DFT results

Heusler ScAu₂Al was studied in PET-OMat-S (machine-learned potential), where its volume equals 17.9 A^3/atom.
ZrTa2SiC4 (P3m1) was studied in GGA-PBEsol, where its volume equals 13.4 A^3/atom.